First-principles data

Compound & Case & Functional & Remark & Mean length of the bonds involved in the stretch [Å] \\
\hline
OH-terminated α-cristobalite SiO$_2$(101) with 4.9 single Si-OH groups per nm² & band of the symmetric B-Cl stretch of Cl bonded to B (mixed with the skeletal bend at B bonded to two Cl and O; motion of the slab's own bonds; one mode per cell) at the reacting site after the step O-H* + BCl3 → O-BCl2* + HCl, 1.6 nm² cell & rev-vdW-DF2 & the product may have lower forms & 1.765 \\